DFT results

1. wurtzite-type AlN with magnesium substituted on 16.7% and tantalum on 8.33% of the cation sites, (0001) film at 0% biaxial strain, one quasi-random Al36Mg8Ta4N48 cell, uniform polarization reversal through the layered hexagonal structure: r²SCAN (remark: not checked against measurements) ΔEsw (switching barrier) 324.7 meV per formula unit, energy of the switched state relative to the initial state, with the dopant sites unchanged 6.6 meV per formula unit, Ps along c (ΔP/2) 127.2 μC/cm²
2. polar orthorhombic (Pca21) Hf0.5Zr0.5O2 with Ga on 6.25% of the cation sites and compensating vacancies on 1.56% of the O sites, (001) film at -1% biaxial strain, one quasi-random Hf15Zr15Ga2O63 cell, uniform polarization reversal with oxygen crossing the cation planes, through Pbcm: r2SCAN+rVV10 (remark: not checked against measurements) ΔEsw (switching barrier) 134.9 meV per formula unit, energy of the switched state relative to the initial state, with the dopant sites unchanged 8.6 meV per formula unit, Ps along c (ΔP/2) 70.3 μC/cm²
3. polar orthorhombic (Pca21) HfO2 with Al on 12.5% of the cation sites and F on 6.25% of the anion sites, stress-free, one quasi-random Hf28Al4O60F4 cell, lowest unconstrained path found for polarization reversal in 32 formula units: r2SCAN+rVV10 (remark: not checked against measurements; a more distorted form of the stress-free polar phase is lower) ΔEsw (switching barrier) 35.5 meV per formula unit
4. w-GaN:La with La at 8.33% of cation sites, (0001) film at +1% biaxial strain, one quasi-random Ga44La4N48 cell, lowest unconstrained path found for polarization reversal in 48 formula units: r²SCAN (remark: not checked against measurements) ΔEsw (switching barrier) 81.1 meV per formula unit